Simulation summary

Within r2SCAN+rVV10, the etch step (*Si)SiF3 + H2O(g) → *SiH + SiF3(OH)(g) (H2O breaking the last Si-Si back bond; once the site has reacted with 2 F2) on Si(110), with one F on each top Si atom (1.25 nm² cell) (remark: its k-points omit Γ, so the gap may be too wide) is found to have a highest occupied level of the slab (before the step, relative to vacuum) of -7.05 eV and a lowest unoccupied level of the slab (before the step, relative to vacuum) of -5.03 eV.